Calculated properties

With GGA-PBEsol, we obtain for NbPt5Zn2 (I4/mmm, No. 139) (-1% (001) biaxial strain) a DOS within ~0.2 eV of EF of 0.404 states/eV per atom, an elastic strain energy of 2.514 meV atom⁻¹ and a mean biaxial stress (tension positive) of -2.854 GPa.